Computed values

## Sn2S3Te in #156, Bi substitutional on Te (BiTe), sublattice concentration 1/4
PBE+D3(BJ) results
density of states within about 0.4 eV of the Fermi level: 0.288 states/eV per atom